Relaxed structures from a DFT study of interstitial W in GaAlSb2 (P-4m2)

They can include metastable forms and reference structures, such as a clean host or a free molecule. Learned potentials proposed many of the starting structures, and made any amorphous part.

A periodic cell (Al12Ga12Sb24W, charge -2), relaxed in HSE06:
49
Lattice="-4.3383 -8.6766 -6.1288 4.3383 -8.6766 6.1288 -8.6766 4.3383 6.1288" pbc="T T T"
Al -6.391 -6.569 -3.134
Al -2.217 -10.177 -2.889
Al -2.139 -7.116 -2.938
Sb -2.135 -12.714 -1.609
Sb -2.095 -4.596 -1.638
Sb -6.441 -4.392 -1.569
Sb -6.454 -8.688 -1.536
Sb -2.187 -8.617 -0.791
Ga -8.634 -4.387 -0.144
Ga -4.27 -13.007 -0.042
Ga -0.019 -13.001 -0.024
Ga -4.225 -4.372 -0.047
Ga -4.524 -8.663 0.311
Ga 0.147 -8.644 0.357
W -10.838 -4.359 1.177
Sb -8.791 -2.176 1.448
Sb 0.156 -15.149 1.524
Sb -8.882 -6.57 1.508
Sb -4.313 -2.205 1.504
Sb 0.103 -2.196 1.507
Sb -4.397 -10.922 1.624
Sb 0.097 -10.925 1.641
Sb 0.062 -6.375 1.644
Sb -4.464 -6.407 1.656
Al -6.589 -2.234 2.954
Al -2.086 -2.151 3.016
Al -6.603 -10.865 3.054
Al -2.154 -10.854 3.076
Al -2.188 -6.484 3.074
Al -6.725 -6.435 3.055
Sb -6.544 -13.08 4.407
Sb -6.568 -8.658 4.522
Sb 2.197 -8.662 4.515
Sb -6.52 -0.049 4.474
Sb -2.145 -8.671 4.583
Sb -6.616 -4.312 4.632
Sb -2.166 -4.309 4.599
Ga -4.389 -8.716 6.037
Ga -4.369 0.024 6.018
Ga 0.051 -8.706 6.095
Ga 4.277 -8.689 6.077
Ga -4.377 -4.338 6.094
Ga -8.655 0.011 6.067
Sb -4.337 -6.551 7.569
Sb 0.076 -6.536 7.604
Sb -4.383 -2.133 7.579
Al -2.142 -6.566 9.07
Al -6.4 -6.64 9.268
Al -6.444 -1.985 9.274

A periodic cell (Al12Ga12Sb24W, charge +6), relaxed in HSE06:
49
Lattice="-4.3383 -8.6766 -6.1288 4.3383 -8.6766 6.1288 -8.6766 4.3383 6.1288" pbc="T T T"
W -4.356 -8.675 -3.106
Al -6.569 -6.418 -3.082
Sb -2.224 -13.04 -1.534
Sb -2.204 -8.681 -1.54
Sb -6.464 -8.64 -1.502
Sb -6.485 -4.32 -1.507
Sb -2.233 -4.308 -1.51
Ga -8.665 -4.326 -0.027
Ga -4.36 -4.318 0.039
Ga -4.32 -8.685 0.191
Sb 0.021 -15.185 1.502
Sb -4.334 -10.906 1.548
Sb -8.644 -6.461 1.509
Sb -8.642 -2.185 1.492
Sb -0.038 -2.174 1.503
Sb -4.367 -2.127 1.507
Sb -0.022 -10.881 1.623
Sb -4.354 -6.459 1.553
Sb -0.022 -6.495 1.603
Al -10.794 -6.577 3.033
Al -6.514 -10.842 3.062
Al -2.204 -10.819 3.105
Al -6.522 -6.568 3.089
Al -2.206 -6.52 3.098
Al -6.516 -2.193 3.061
Al -2.267 -2.227 3.083
Al -10.745 -2.103 3.057
Sb -6.474 -4.363 4.546
Sb -6.479 0.029 4.511
Sb -6.46 -13.016 4.582
Sb -6.442 -8.722 4.611
Sb -2.189 -8.67 4.619
Sb 2.109 -8.672 4.597
Sb -2.165 -4.349 4.62
Ga -8.663 -8.42 5.925
Ga -8.661 -0.262 5.928
Ga -0.041 -8.661 6.117
Ga -4.339 -4.377 6.114
Ga -0.019 -4.346 6.139
Ga -4.316 -8.662 6.162
Ga -8.381 -4.359 6.312
Ga -4.583 -0.026 6.305
Sb -4.324 -6.506 7.641
Sb -0.004 -6.516 7.625
Sb -4.302 -2.236 7.64
Al -2.17 -6.466 9.147
Al -6.446 -6.496 9.181
Al -6.455 -2.174 9.17
Ga -4.334 -4.349 12.074

A periodic cell (Al12Ga12Sb24W, charge +5, net moment 1 μB), relaxed in HSE06 with forces of up to 0.10 eV/Å left:
49
Lattice="-4.3383 -8.6766 -6.1288 4.3383 -8.6766 6.1288 -8.6766 4.3383 6.1288" pbc="T T T"
W -4.332 -8.677 -3.18
Al -6.547 -6.47 -3.095
Sb -2.199 -13.02 -1.574
Sb -2.199 -4.341 -1.559
Sb -6.437 -8.656 -1.474
Sb -2.21 -8.692 -1.467
Sb -6.457 -4.345 -1.542
Ga -8.632 -4.326 -0.047
Ga -4.322 -4.337 0.001
Ga -4.288 -8.693 0.221
Sb 0.032 -15.133 1.478
Sb -8.632 -6.448 1.509
Sb -8.627 -2.193 1.486
Sb -0.029 -2.223 1.481
Sb -4.335 -2.142 1.469
Sb -4.328 -10.926 1.563
Sb 0.001 -10.854 1.58
Sb -4.343 -6.454 1.553
Sb -0.008 -6.503 1.568
Al -10.791 -6.518 3.02
Al -10.758 -2.173 3.031
Al -6.481 -2.185 3.035
Al -6.509 -10.855 3.066
Al -2.172 -10.835 3.082
Al -6.504 -6.535 3.083
Al -2.185 -6.516 3.08
Al -2.253 -2.195 3.071
Sb -6.443 -4.341 4.548
Sb -6.432 0.026 4.508
Sb -6.456 -13.023 4.589
Sb -6.419 -8.708 4.588
Sb -2.165 -8.678 4.595
Sb 2.157 -8.677 4.581
Sb -2.135 -4.339 4.596
Ga -8.644 -8.421 5.908
Ga -8.631 -0.246 5.914
Ga -4.294 -8.671 6.15
Ga -0.006 -8.667 6.086
Ga -4.306 -4.364 6.105
Ga 0.015 -4.345 6.117
Ga -8.435 -4.343 6.217
Ga -4.48 0 6.255
Sb -4.298 -6.505 7.625
Sb 0.019 -6.522 7.603
Sb -4.285 -2.215 7.625
Al -2.145 -6.47 9.14
Al -6.444 -2.176 9.146
Al -6.432 -6.504 9.158
Ga -4.312 -4.353 12.122

A periodic cell (Al12Ga12Sb24W, charge +6, net moment 2 μB), relaxed in HSE06:
49
Lattice="-4.3383 -8.6766 -6.1288 4.3383 -8.6766 6.1288 -8.6766 4.3383 6.1288" pbc="T T T"
Al -6.516 -6.58 -3.072
Al -2.199 -10.946 -2.979
Al -2.134 -6.393 -2.994
Sb -2.166 -8.661 -1.557
Sb -6.427 -4.356 -1.593
Sb -6.554 -8.675 -1.478
Sb -2.16 -4.251 -1.461
Sb -2.151 -13.091 -1.446
Ga -8.592 -4.378 -0.119
Ga -4.386 -8.681 -0.039
Ga -4.352 -4.355 0.016
Sb 0.049 -15.191 1.542
Sb -4.326 -10.834 1.528
Sb -8.728 -6.513 1.523
Sb -4.343 -6.532 1.528
Sb -0.027 -6.527 1.538
W -10.831 -4.335 1.531
Sb -8.681 -2.211 1.491
Sb -4.345 -2.179 1.531
Sb -0.002 -2.138 1.542
Sb -0.008 -10.83 1.552
Al -6.515 -6.467 3.046
Al -6.492 -10.795 3.052
Al -2.187 -10.81 3.051
Al -2.188 -6.519 3.06
Al -6.499 -2.248 3.071
Al -2.208 -2.127 3.09
Sb -6.513 -13.016 4.589
Sb -2.172 -8.671 4.636
Sb 2.093 -8.658 4.588
Sb -6.495 -8.635 4.593
Sb -6.463 -4.366 4.646
Sb -2.155 -4.331 4.582
Sb -6.525 -0.061 4.582
Ga 4.257 -8.675 6.046
Ga -0.026 -8.67 6.145
Ga -8.613 -8.638 6.113
Ga -4.356 -8.643 6.097
Ga -8.625 -4.341 6.099
Ga -4.282 -4.343 6.116
Ga -0.035 -4.327 6.106
Ga -4.411 -0.051 6.11
Ga -8.632 -0.025 6.119
Sb -4.302 -6.494 7.682
Sb 0.017 -6.483 7.667
Sb -4.324 -2.192 7.684
Al -6.483 -6.49 9.149
Al -6.509 -2.164 9.14
Al -2.142 -6.568 9.195

A periodic cell (Al12Ga12Sb24W, charge +3, net moment 3 μB), relaxed in DD-RSH-CAM with forces of up to 0.10 eV/Å left:
49
Lattice="-4.3383 -8.6766 -6.1288 4.3383 -8.6766 6.1288 -8.6766 4.3383 6.1288" pbc="T T T"
Al -6.502 -6.585 -3.07
Al -2.17 -10.969 -2.975
Sb -2.17 -8.678 -1.581
Sb -6.423 -4.365 -1.619
Sb -2.158 -13.116 -1.477
Sb -6.55 -8.69 -1.511
Sb -2.159 -4.269 -1.489
Ga -8.579 -4.394 -0.129
Ga -4.388 -8.706 -0.017
Ga -4.342 -4.37 0.03
Sb 0.066 -15.218 1.539
Sb -4.325 -10.867 1.507
Sb -0.005 -10.866 1.514
Sb -8.719 -6.524 1.524
Sb -4.338 -6.547 1.506
Sb -0.025 -6.539 1.512
W -10.827 -4.358 1.535
Sb -8.679 -2.226 1.484
Sb -4.331 -2.192 1.518
Sb 0.02 -2.149 1.541
Al -6.488 -10.827 3.044
Al -2.173 -10.833 3.038
Al -6.497 -6.491 3.05
Al -2.183 -6.539 3.057
Al -6.489 -2.249 3.068
Al -2.194 -2.158 3.098
Al -10.793 -2.073 3.134
Sb -6.503 -8.675 4.545
Sb 2.082 -8.688 4.549
Sb -6.532 -13.035 4.574
Sb -2.17 -8.698 4.586
Sb -6.458 -4.374 4.602
Sb -2.143 -4.361 4.554
Sb -6.528 -0.055 4.552
Ga 4.233 -8.689 6.036
Ga -8.612 -8.678 6.104
Ga -4.356 -8.673 6.079
Ga -8.62 -4.364 6.097
Ga -4.279 -4.368 6.117
Ga -0.025 -4.353 6.13
Ga -4.405 -0.062 6.109
Ga -8.634 -0.032 6.122
Ga -0.04 -8.692 6.152
Sb 0.024 -6.514 7.649
Sb -4.3 -6.535 7.653
Sb -4.324 -2.208 7.658
Al -6.485 -6.514 9.14
Al -6.508 -2.186 9.141
Al -2.138 -6.571 9.187

A periodic cell (Al12Ga12Sb24W, charge +2, net moment 2 μB), relaxed in DD-RSH-CAM:
49
Lattice="-4.3383 -8.6766 -6.1288 4.3383 -8.6766 6.1288 -8.6766 4.3383 6.1288" pbc="T T T"
Al -6.491 -6.584 -3.082
Al -2.224 -10.906 -3.019
Al -2.126 -6.422 -2.995
Sb -2.149 -8.65 -1.579
Sb -6.426 -4.372 -1.611
Sb -2.137 -13.054 -1.498
Sb -6.546 -8.689 -1.515
Sb -2.16 -4.276 -1.492
Ga -8.601 -4.389 -0.142
Ga -4.36 -8.719 -0.039
Ga -4.336 -4.376 0.03
Ga -0.04 -0.096 -0.032
Sb 0.078 -15.215 1.542
Sb -4.32 -10.87 1.503
Sb 0.012 -10.869 1.52
Sb -4.34 -6.561 1.503
Sb -8.733 -6.505 1.514
Sb -0.005 -6.547 1.529
W -10.865 -4.347 1.501
Sb -8.71 -2.237 1.483
Sb -4.357 -2.199 1.526
Sb -0.034 -2.235 1.573
Al -6.484 -10.813 3.034
Al -2.164 -10.841 3.038
Al -6.512 -6.482 3.036
Al -2.181 -6.539 3.054
Al -6.529 -2.231 3.059
Al -2.227 -2.173 3.111
Sb -6.509 -13.012 4.545
Sb -6.5 -8.661 4.542
Sb -6.525 -0.039 4.548
Sb -2.156 -8.7 4.584
Sb 2.146 -8.671 4.584
Sb -6.466 -4.363 4.594
Sb -2.157 -4.372 4.572
Ga -8.61 -8.688 6.11
Ga -4.348 -8.701 6.079
Ga -0.013 -8.701 6.144
Ga -8.62 -4.365 6.11
Ga -4.297 -4.38 6.13
Ga -0.005 -4.358 6.117
Ga -8.639 -0.051 6.118
Ga -4.402 -0.043 6.113
Sb 0.025 -6.521 7.644
Sb -4.311 -6.555 7.651
Sb -4.327 -2.201 7.652
Al -6.479 -6.497 9.168
Al -2.145 -6.549 9.182
Al -6.493 -2.164 9.172

A periodic cell (Al12Ga12Sb24W, charge +1, net moment 1 μB), relaxed in DD-RSH-CAM:
49
Lattice="-4.3383 -8.6766 -6.1288 4.3383 -8.6766 6.1288 -8.6766 4.3383 6.1288" pbc="T T T"
Al -6.495 -6.577 -3.086
Al -2.203 -10.895 -3.047
Sb -2.153 -8.672 -1.581
Sb -6.482 -4.381 -1.58
Sb -2.135 -13.044 -1.509
Sb -6.54 -8.697 -1.524
Sb -2.174 -4.347 -1.525
Ga -4.351 -8.721 -0.042
Ga -4.344 -4.375 0.01
Ga -8.632 -4.335 -0.046
Ga -0.058 -0.068 0
Sb 0.055 -15.201 1.529
Sb -4.326 -10.87 1.512
Sb 0.008 -10.856 1.525
Sb -4.337 -6.556 1.501
Sb -8.728 -6.527 1.518
Sb 0.01 -6.536 1.518
W -10.849 -4.355 1.47
Sb -8.667 -2.152 1.487
Sb -4.341 -2.201 1.522
Sb -0.016 -2.224 1.559
Al -6.516 -6.49 3.027
Al -2.167 -6.534 3.042
Al -6.481 -10.85 3.062
Al -2.168 -10.856 3.052
Al -6.509 -2.222 3.056
Al -2.198 -2.178 3.093
Al -10.784 -2.145 3.057
Sb -6.506 -8.669 4.54
Sb -6.534 -13.04 4.575
Sb -2.151 -8.692 4.576
Sb 2.151 -8.692 4.581
Sb -6.471 -4.364 4.588
Sb -2.156 -4.371 4.574
Sb -6.52 -0.046 4.562
Ga -8.616 -8.679 6.122
Ga -4.346 -8.663 6.067
Ga -0.008 -8.7 6.14
Ga -8.634 -4.357 6.105
Ga -4.303 -4.367 6.134
Ga 0.006 -4.359 6.118
Ga -8.661 -0.032 6.11
Ga -4.391 -0.038 6.119
Sb 0.009 -6.524 7.649
Sb -4.319 -6.538 7.656
Sb -4.319 -2.196 7.662
Al -2.154 -6.554 9.194
Al -6.488 -6.531 9.184
Al -6.49 -2.171 9.184

A periodic cell (Al12Ga12Sb24W), relaxed in DD-RSH-CAM:
49
Lattice="-4.3383 -8.6766 -6.1288 4.3383 -8.6766 6.1288 -8.6766 4.3383 6.1288" pbc="T T T"
Ga -4.345 -8.671 -6.117
Al -6.498 -6.532 -3.052
Al -2.179 -10.842 -3.049
Sb -2.152 -8.656 -1.555
Sb -2.169 -13.002 -1.519
Sb -6.526 -8.679 -1.525
Sb -6.517 -4.351 -1.524
Sb -2.163 -4.348 -1.518
Ga -4.334 -13.018 0.018
Ga -4.341 -8.684 -0.025
Ga -8.694 -4.345 -0.028
Ga -4.334 -4.349 0.018
Sb -4.334 -10.837 1.53
Sb 0.007 -10.849 1.544
Sb -8.72 -6.542 1.544
Sb -4.342 -6.524 1.53
Sb 0.009 -6.512 1.528
W -10.845 -4.336 1.478
Sb -4.338 -2.181 1.542
Sb -8.69 -2.142 1.516
Sb 0.027 -15.145 1.559
Sb 0.003 -2.185 1.554
Al -6.527 -6.481 3.048
Al -6.503 -10.829 3.062
Al -2.174 -10.844 3.076
Al -2.164 -6.511 3.062
Al -10.823 -2.157 3.062
Al -6.523 -2.207 3.059
Al -2.168 -2.156 3.086
Sb -6.549 -13.021 4.532
Sb -6.518 -8.658 4.559
Sb -2.156 -8.674 4.597
Sb 2.177 -8.678 4.602
Sb -6.483 -4.347 4.603
Sb -2.157 -4.34 4.589
Sb -6.518 -0.027 4.563
Ga -8.654 -8.667 6.118
Ga -4.36 -8.67 6.09
Ga 0.006 -8.687 6.142
Ga -8.649 -4.346 6.13
Ga -4.311 -4.346 6.145
Ga -8.655 0.002 6.125
Ga -4.379 -0.006 6.11
Sb -4.327 -6.527 7.656
Sb 0.012 -6.52 7.666
Sb -4.336 -2.163 7.655
Al -6.487 -6.522 9.203
Al -2.156 -6.538 9.191
Al -6.497 -2.154 9.202

A periodic cell (Al12Ga12Sb24W, charge -1, net moment 1 μB), relaxed in DD-RSH-CAM:
49
Lattice="-4.3383 -8.6766 -6.1288 4.3383 -8.6766 6.1288 -8.6766 4.3383 6.1288" pbc="T T T"
Al -2.176 -10.765 -3.026
Al -6.481 -6.543 -3.047
Sb -2.17 -12.974 -1.531
Sb -6.486 -8.678 -1.496
Sb -2.148 -8.653 -1.47
Sb -6.497 -4.351 -1.527
Sb -2.152 -4.37 -1.526
Ga -8.701 -4.36 -0.066
Ga -4.329 -13.032 0.019
Ga -4.316 -4.34 0.022
Ga -4.312 -8.676 0.062
Ga 0.017 -8.662 0.077
W -10.843 -4.338 1.423
Sb -4.345 -10.868 1.549
Sb -8.744 -6.554 1.523
Sb -8.715 -2.148 1.498
Sb 0.038 -15.145 1.559
Sb 0.027 -10.865 1.551
Sb -4.367 -6.485 1.568
Sb 0.016 -6.461 1.555
Sb -4.334 -2.183 1.557
Sb 0.017 -2.172 1.553
Al -6.529 -10.85 3.035
Al -6.548 -2.214 3.046
Al -2.164 -10.849 3.071
Al -6.571 -6.471 3.054
Al -2.167 -6.497 3.069
Al 2.182 -6.476 3.093
Al -10.829 -2.225 3.085
Al -2.148 -2.142 3.092
Sb -6.531 -13.033 4.487
Sb -6.535 -8.673 4.537
Sb -6.524 -0.02 4.538
Sb -2.141 -8.674 4.591
Sb 2.197 -8.679 4.583
Sb -6.529 -4.344 4.615
Sb -2.161 -4.332 4.6
Ga -8.661 -13.001 6.11
Ga -8.663 -8.673 6.117
Ga -4.366 -8.687 6.066
Ga 0.032 -8.696 6.14
Ga -4.336 -4.352 6.127
Ga -8.648 0.027 6.126
Ga -4.374 -0.013 6.087
Sb -4.345 -6.54 7.625
Sb -4.36 -2.172 7.634
Sb 0.024 -6.53 7.665
Al -2.168 -6.537 9.147
Al -6.479 -6.539 9.216

A periodic cell (Al12Ga12Sb24W, charge +4, net moment 2 μB), relaxed in DD-RSH-CAM:
49
Lattice="-4.3383 -8.6766 -6.1288 4.3383 -8.6766 6.1288 -8.6766 4.3383 6.1288" pbc="T T T"
W -4.385 -8.657 -3.25
Al -6.524 -6.521 -3.061
Sb -2.187 -13.015 -1.563
Sb -2.187 -4.342 -1.573
Sb -2.186 -8.704 -1.453
Sb -6.433 -4.369 -1.524
Sb -6.402 -8.653 -1.376
Ga -4.306 -13.005 0.021
Ga -8.624 -4.331 -0.033
Ga -4.291 -4.332 0.026
Ga -4.25 -8.665 0.255
Sb 0.048 -15.1 1.452
Sb -8.61 -6.456 1.532
Sb 0.052 -2.296 1.465
Sb -8.637 -2.19 1.51
Sb -4.298 -2.136 1.513
Sb -4.292 -10.909 1.607
Sb 0.027 -10.871 1.607
Sb 0.019 -6.545 1.58
Sb -4.295 -6.435 1.607
Al -10.795 -6.518 3.026
Al -6.471 -2.188 3.045
Al -6.484 -10.855 3.082
Al -2.137 -10.848 3.12
Al -6.477 -6.515 3.098
Al -2.135 -6.483 3.118
Al -10.765 -2.212 3.08
Al -2.172 -2.109 3.07
Sb -6.434 0.02 4.519
Sb -6.458 -13.023 4.601
Sb -6.408 -8.7 4.59
Sb -2.143 -8.668 4.606
Sb 2.17 -8.677 4.584
Sb -6.458 -4.334 4.574
Sb -2.102 -4.282 4.592
Ga -8.636 -8.443 5.932
Ga -8.641 -0.259 5.937
Ga 0.01 -8.668 6.113
Ga -4.29 -4.346 6.092
Ga -4.281 -8.672 6.161
Ga -8.524 -4.384 6.19
Ga -4.459 -0.001 6.254
Sb -4.277 -6.492 7.632
Sb 0.037 -6.519 7.638
Sb -4.268 -2.215 7.65
Al -6.412 -6.5 9.169
Al -2.134 -6.473 9.157
Al -6.431 -2.168 9.166
Ga -4.316 -4.397 12.149

A periodic cell (Al12Ga12Sb24W, charge -2), relaxed in DD-RSH-CAM:
49
Lattice="-4.3383 -8.6766 -6.1288 4.3383 -8.6766 6.1288 -8.6766 4.3383 6.1288" pbc="T T T"
Al -6.387 -6.569 -3.139
Al -2.219 -10.171 -2.879
Al -2.137 -7.121 -2.93
Sb -2.134 -12.704 -1.62
Sb -2.089 -4.604 -1.65
Sb -6.434 -4.392 -1.579
Sb -6.455 -8.688 -1.545
Sb -2.189 -8.615 -0.776
Ga -8.629 -4.39 -0.147
Ga -4.217 -4.372 -0.051
Ga -4.266 -13.01 -0.044
Ga -0.02 -13.006 -0.026
Ga -4.535 -8.662 0.319
Ga 0.155 -8.643 0.366
W -10.838 -4.359 1.185
Sb 0.164 -15.154 1.529
Sb -8.892 -6.566 1.513
Sb -8.795 -2.184 1.453
Sb -4.313 -2.206 1.508
Sb 0.108 -2.191 1.516
Sb -4.399 -10.928 1.63
Sb 0.098 -10.933 1.646
Sb 0.061 -6.366 1.65
Sb -4.466 -6.401 1.664
Al -6.59 -2.236 2.948
Al -2.086 -2.151 3.013
Al -6.606 -10.869 3.057
Al -2.154 -10.852 3.074
Al -2.19 -6.484 3.073
Al -6.731 -6.433 3.051
Sb -6.544 -13.082 4.414
Sb -6.569 -8.658 4.512
Sb 2.193 -8.66 4.498
Sb -6.52 -0.05 4.464
Sb -2.146 -8.671 4.579
Sb -6.619 -4.31 4.624
Sb -2.165 -4.308 4.593
Ga -4.39 -8.72 6.037
Ga -4.369 0.027 6.017
Ga 0.053 -8.707 6.094
Ga 4.271 -8.689 6.075
Ga -4.378 -4.338 6.092
Ga -8.653 0.017 6.065
Sb -4.338 -6.552 7.572
Sb 0.077 -6.537 7.61
Sb -4.384 -2.132 7.582
Al -2.142 -6.563 9.07
Al -6.398 -6.644 9.27
Al -6.444 -1.979 9.275

A periodic cell (Al12Ga12Sb24W, charge +6), relaxed in DD-RSH-CAM:
49
Lattice="-4.3383 -8.6766 -6.1288 4.3383 -8.6766 6.1288 -8.6766 4.3383 6.1288" pbc="T T T"
W -4.355 -8.675 -3.106
Al -6.563 -6.422 -3.083
Sb -2.226 -13.041 -1.543
Sb -2.192 -8.681 -1.544
Sb -6.472 -8.638 -1.502
Sb -6.481 -4.321 -1.514
Sb -2.233 -4.307 -1.515
Ga -8.663 -4.326 -0.031
Ga -4.359 -4.316 0.042
Ga -4.317 -8.685 0.186
Sb 0.023 -15.175 1.502
Sb -8.644 -6.459 1.516
Sb -8.643 -2.189 1.5
Sb -0.04 -2.184 1.504
Sb -4.367 -2.124 1.516
Sb -4.335 -10.905 1.553
Sb -0.024 -10.886 1.633
Sb -4.356 -6.46 1.558
Sb -0.024 -6.49 1.611
Al -10.798 -6.575 3.031
Al -6.513 -10.844 3.061
Al -2.207 -10.819 3.105
Al -6.523 -6.573 3.089
Al -2.208 -6.519 3.097
Al -6.516 -2.191 3.062
Al -2.264 -2.222 3.084
Al -10.748 -2.104 3.058
Sb -6.484 -4.366 4.538
Sb -6.471 0.032 4.503
Sb -6.462 -13.015 4.578
Sb -6.44 -8.726 4.609
Sb -2.191 -8.669 4.613
Sb 2.109 -8.671 4.592
Sb -2.164 -4.347 4.613
Ga -8.665 -8.426 5.927
Ga -8.657 -0.255 5.928
Ga -0.041 -8.66 6.115
Ga -4.343 -4.377 6.109
Ga -0.019 -4.347 6.139
Ga -4.315 -8.664 6.166
Ga -8.392 -4.36 6.313
Ga -4.575 -0.024 6.302
Sb -4.325 -6.503 7.647
Sb -0.001 -6.518 7.633
Sb -4.299 -2.238 7.644
Al -2.169 -6.463 9.146
Al -6.446 -6.496 9.182
Al -6.454 -2.175 9.167
Ga -4.334 -4.35 12.079

A periodic cell (Al12Ga12Sb24W, charge +5, net moment 1 μB), relaxed in DD-RSH-CAM:
49
Lattice="-4.3383 -8.6766 -6.1288 4.3383 -8.6766 6.1288 -8.6766 4.3383 6.1288" pbc="T T T"
W -4.333 -8.676 -3.186
Al -6.543 -6.476 -3.095
Sb -2.199 -13.021 -1.584
Sb -2.198 -4.34 -1.565
Sb -6.443 -8.654 -1.471
Sb -2.202 -8.691 -1.468
Sb -6.452 -4.347 -1.55
Ga -8.628 -4.326 -0.051
Ga -4.321 -13.022 -0.011
Ga -4.32 -4.336 0.003
Ga -4.29 -8.694 0.221
Sb 0.034 -15.122 1.474
Sb -8.633 -6.446 1.516
Sb -8.628 -2.196 1.494
Sb -0.031 -2.235 1.478
Sb -4.334 -2.139 1.476
Sb -4.33 -10.927 1.571
Sb 0.001 -10.858 1.59
Sb -4.344 -6.454 1.561
Sb -0.009 -6.499 1.577
Al -10.796 -6.515 3.019
Al -10.76 -2.175 3.033
Al -6.481 -2.183 3.036
Al -6.51 -10.856 3.067
Al -2.174 -10.836 3.082
Al -6.505 -6.538 3.085
Al -2.187 -6.516 3.08
Al -2.25 -2.189 3.073
Sb -6.45 -4.341 4.542
Sb -6.426 0.029 4.501
Sb -6.456 -13.023 4.584
Sb -6.417 -8.711 4.585
Sb -2.167 -8.678 4.589
Sb 2.158 -8.675 4.574
Sb -2.133 -4.336 4.589
Ga -8.646 -8.424 5.909
Ga -8.629 -0.244 5.913
Ga -0.006 -8.667 6.084
Ga -4.308 -4.365 6.1
Ga -4.293 -8.672 6.153
Ga -8.442 -4.343 6.22
Ga -4.476 0 6.255
Sb -4.298 -6.503 7.631
Sb 0.022 -6.523 7.61
Sb -4.284 -2.217 7.629
Al -2.143 -6.467 9.139
Al -6.444 -2.177 9.143
Al -6.433 -6.503 9.158
Ga -4.312 -4.354 12.123

A periodic cell (Al12Ga12Sb24W, charge +6, net moment 2 μB), relaxed in DD-RSH-CAM with forces of up to 0.12 eV/Å left:
49
Lattice="-4.3383 -8.6766 -6.1288 4.3383 -8.6766 6.1288 -8.6766 4.3383 6.1288" pbc="T T T"
Al -6.509 -6.581 -3.075
Al -2.198 -10.952 -2.973
Al -2.132 -6.386 -2.99
Sb -2.166 -8.658 -1.564
Sb -6.42 -4.356 -1.607
Sb -6.556 -8.675 -1.483
Sb -2.158 -4.245 -1.463
Sb -2.151 -13.097 -1.449
Ga -8.583 -4.381 -0.127
Ga -4.383 -8.681 -0.041
Ga -4.352 -4.357 0.015
Sb 0.055 -15.193 1.549
Sb -4.327 -10.832 1.535
Sb -8.733 -6.512 1.531
Sb -4.343 -6.534 1.535
Sb -0.029 -6.526 1.542
W -10.832 -4.335 1.536
Sb -8.684 -2.215 1.498
Sb -4.345 -2.181 1.537
Sb 0.001 -2.133 1.549
Sb -0.007 -10.831 1.557
Al -6.519 -6.466 3.042
Al -6.492 -10.798 3.057
Al -2.186 -10.81 3.051
Al -2.189 -6.52 3.061
Al -6.503 -2.251 3.067
Al -2.206 -2.123 3.086
Sb -6.516 -13.017 4.589
Sb -2.174 -8.671 4.631
Sb 2.085 -8.658 4.577
Sb -6.495 -8.632 4.584
Sb -6.462 -4.367 4.64
Sb -2.153 -4.329 4.572
Sb -6.525 -0.064 4.574
Ga 4.247 -8.673 6.038
Ga -0.028 -8.67 6.146
Ga -8.612 -8.643 6.115
Ga -4.359 -8.647 6.101
Ga -8.629 -4.342 6.097
Ga -4.281 -4.342 6.116
Ga -0.035 -4.326 6.108
Ga -8.631 -0.019 6.122
Ga -4.413 -0.048 6.112
Sb -4.299 -6.495 7.689
Sb 0.019 -6.483 7.676
Sb -4.321 -2.191 7.692
Al -6.485 -6.49 9.147
Al -6.512 -2.163 9.138
Al -2.139 -6.566 9.199
